r2SCAN run on orthorhombic RbAgAc2F8 (Pmmm, #47) finished: number of 5f electrons per actinium atom in filled states = 0.4, mean energy of the filled actinium 5f states measured from the valence band edge = -3.05 eV, number of 2p electrons per fluorine atom in filled states = 5.5, mean energy of the filled fluorine 2p states measured from the valence band edge = -2.96 eV
r²SCAN+rVV10 run on orthorhombic ordered Cs0.5Li0.5YTe2 (Cmcm, #63) finished: number of 5p electrons per cesium atom in filled states = 6.0, mean energy of the filled cesium 5p states measured from the valence band edge = -7.98 eV, number of 4d electrons per yttrium atom in filled states = 1.8, number of 5s electrons per tellurium atom in filled states = 1.7, mean energy of the filled tellurium 5s states measured from the valence band edge = -10.25 eV, number of 5p electrons per tellurium atom in filled states = 4.8
r2SCAN run on BaSm2Sc2O7 (P42/mnm) finished: number of 5p electrons per barium atom in filled states = 5.9, mean energy of the filled barium 5p states measured from the valence band edge = -10.65 eV, number of 5d electrons per samarium atom in filled states = 1.2, mean energy of the filled samarium 5d states measured from the valence band edge = -2.10 eV, number of 3d electrons per scandium atom in filled states = 1.2, mean energy of the filled scandium 3d states measured from the valence band edge = -2.18 eV
r2SCAN run on Ti9ZnIn2 (P4/mmm) finished: number of 3d electrons per titanium atom in filled states = 2.9, occupied Ti 3d band center relative to the Fermi level = -1.43 eV, number of 3d electrons per zinc atom in filled states = 9.9, occupied Zn 3d band center relative to the Fermi level = -6.98 eV, number of 5s electrons per indium atom in filled states = 1.2, occupied In 5s band center relative to the Fermi level = -6.40 eV
r2SCAN run on La3Pt5 (C2/m) finished: number of 5d electrons per lanthanum atom in filled states = 2.0, occupied La 5d band center relative to the Fermi level = -2.88 eV, number of 4f electrons per lanthanum atom in filled states = 0.2, occupied La 4f band center relative to the Fermi level = -2.29 eV, number of 5d electrons per platinum atom in filled states = 9.0, occupied Pt 5d band center relative to the Fermi level = -3.14 eV
r²SCAN+rVV10 run on Li3CeTe3 (R-3) finished: number of 5d electrons per cerium atom in filled states = 1.8, number of 4f electrons per cerium atom in filled states = 1.2, mean energy of the filled cerium 4f states measured from the valence band edge = -0.15 eV, number of 5s electrons per tellurium atom in filled states = 1.7, mean energy of the filled tellurium 5s states measured from the valence band edge = -10.57 eV, number of 5p electrons per tellurium atom in filled states = 4.9
r2SCAN run on SrPdAg4 (F-43m) finished: number of 4d electrons per palladium atom in filled states = 9.7, occupied Pd 4d band center relative to the Fermi level = -1.80 eV, number of 4d electrons per silver atom in filled states = 9.9, occupied Ag 4d band center relative to the Fermi level = -4.96 eV
r2SCAN run on Y2Ag3Cd3 (R3m) finished: number of 4d electrons per yttrium atom in filled states = 2.6, occupied Y 4d band center relative to the Fermi level = -1.92 eV, number of 4d electrons per silver atom in filled states = 9.8, occupied Ag 4d band center relative to the Fermi level = -5.06 eV, number of 4d electrons per cadmium atom in filled states = 9.9, occupied Cd 4d band center relative to the Fermi level = -9.00 eV
r²SCAN+rVV10 run on CuTa2Se5 (Cmcm) finished: number of 3d electrons per copper atom in filled states = 9.6, occupied Cu 3d band center relative to the Fermi level = -3.92 eV, number of 5d electrons per tantalum atom in filled states = 3.8, number of 4p electrons per selenium atom in filled states = 4.4, occupied Se 4p band center relative to the Fermi level = -3.84 eV
r2SCAN run on monoclinic TiNb10 (C2/m, #12) finished: number of 3d electrons per titanium atom in filled states = 2.7, occupied Ti 3d band center relative to the Fermi level = -1.23 eV, number of 4d electrons per niobium atom in filled states = 4.3, occupied Nb 4d band center relative to the Fermi level = -1.64 eV
r2SCAN run on tetragonal ScRuSn (I4/mmm, #139) finished: number of 5p electrons per tin atom in filled states = 3.0, occupied Sn 5p band center relative to the Fermi level = -2.59 eV
r²SCAN+rVV10 run on tetragonal ThGeTe (I4/mmm, #139) finished: number of 6d electrons per thorium atom in filled states = 2.7, number of 5f electrons per thorium atom in filled states = 0.6, occupied Th 5f band center relative to the Fermi level = -1.87 eV, number of 4s electrons per germanium atom in filled states = 1.4, occupied Ge 4s band center relative to the Fermi level = -8.01 eV, number of 4p electrons per germanium atom in filled states = 2.6
r2SCAN run on C14 LuMg2 (P6_3/mmc, #194) finished: number of 5d electrons per lutetium atom in filled states = 2.4, occupied Lu 5d band center relative to the Fermi level = -1.34 eV, number of 4f electrons per lutetium atom in filled states = 14, occupied Lu 4f band center relative to the Fermi level = -5.61 eV
r2SCAN run on monoclinic Fe3CoGa (Cm, #8) finished: number of 4p electrons per gallium atom in filled states = 2.8, occupied Ga 4p band center relative to the Fermi level = -4.03 eV
r2SCAN run on tetragonal La3Cu2 (P4/mbm, #127) finished: number of 5d electrons per lanthanum atom in filled states = 2.4, occupied La 5d band center relative to the Fermi level = -1.40 eV, number of 4f electrons per lanthanum atom in filled states = 0.1, occupied La 4f band center relative to the Fermi level = -1.23 eV, number of 3d electrons per copper atom in filled states = 9.7, occupied Cu 3d band center relative to the Fermi level = -3.20 eV
r2SCAN run on monoclinic Li3Mn2HfSe6 (C2/m, #12) finished: number of 3d electrons per manganese atom in filled states = 5.3, occupied Mn 3d band center relative to the Fermi level = -3.24 eV, number of 5d electrons per hafnium atom in filled states = 2.6, number of 4p electrons per selenium atom in filled states = 4.9, occupied Se 4p band center relative to the Fermi level = -2.86 eV